1. initially clean m-HfO2(-111) with an adsorbed HBr density of 6.9 × 10¹⁴ cm⁻², 1.31 nm² slab cell: r2SCAN+rVV10 (remark: a rebuilt layer, which a real surface needn't reach) avg. Bader partial charge, added H on 1 O 0.62 e, average H–O bond length of added H bonded to 1 O 0.986 Å
2. amorphous form of In2O3, O atom (bonded to 4 In; 3.22 Å from the defect) at an O vacancy (charge 0; the missing O was bonded to 3 In; nearest metals In at 1.5 Å, In at 1.8 Å, In at 3.0 Å, In at 3.6 Å and In at 3.7 Å): r2SCAN (remark: not checked against measurements; a learned potential made the glass; with the core hole its sign may differ) O 1s XPS binding energy shift (initial-state approximation) referenced to the mean of all O sites in the defect-free film 0.27 eV, ΔEB(O 1s, initial state) with respect to the same site in the defect-free cell -0.04 eV
3. amorphous InGaZnO4 (cooled at 3 K/ps), In atom (bonded to 6 O; 3.40 Å from the defect) at an O vacancy holding two H (charge +2; as one H on metal and a hydroxyl; the missing O was bonded to 3 Ga; nearest metals Ga at 1.6 Å, Ga at 2.1 Å, Ga at 2.7 Å, Ga at 2.9 Å and In at 3.4 Å): LAK on r2SCAN geometries (remark: such values missed their lab check, which had only other elements; a learned potential made the glass; includes a lasting rearrangement of the glass) nuclear quadrupole interaction constant C_Q(¹¹⁵In) -162 MHz
4. t-ZrO2, Pd interstitial: r2SCAN with HSE06 band edges (remark: a further charge may be stable; a lower state may be missing) maximum stable charge state 4 e, lowest charge state that is stable 0.00 e
5. triclinic HfZrO4 (No. 2), C dopant on an O site, ordered alloy, Wyckoff 2i, site environment 1 Hf + 2 Zr + 1 O, d_avg = 2.20 Å: G0W0 from r2SCAN + r2SCAN relaxation energies (remark: an unsure finite-size correction; the host's gap may be too narrow; not converged with the cell's size; not checked against measurements) charge-state transition level (4+/3+) referenced to the VBM 2.56 eV
6. surface reaction CH2NH2* → CH2NH* + H* on the Ni-terminated δ-Ni2Si(100) surface (axes b < a < c): r2SCAN+rVV10//rev-vdW-DF2 (remark: the same calculation in rev-vdW-DF2 missed its lab check) intrinsic activation energy of the surface step, from the adsorbed reactant 1.15 eV
7. bare TiN(100) surface, surface Ti atom (bonded to 5 N, and to C of the adsorbate; level with the adsorbate-free surface's top heavy atom) beside reacted hexafluorobutadiene (split into C4F5 (on Ti) and F (on Ti)), at a coverage of 0.86/nm²: r2SCAN on r2SCAN+rVV10 geometries (remark: other products may be lower) Ti Bader charge (ground state) 1.90 e, net Bader charge of the core-ionized titanium atom, core-hole charge included 1.52 e
8. a shorted capacitor of polar (Pca21) Hf0.5Zr0.5O2 (111) between Ru(0001) electrodes, 6 cation planes thick, ordered alloy, hcp Ru strained to fit the film, abrupt single-domain model, polarization counted from cubic fluorite, with Ta in place of all the outermost cations and 1/2 O added for each outermost cation at its top interface, at the bottom electrode: RPBE on r2SCAN+rVV10 geometries (remark: the same calculation in r2SCAN+rVV10 missed its lab check; includes any change in the interface's bonding) change in electron Schottky barrier height on polarization reversal (P away from minus toward the electrode) -0.32 eV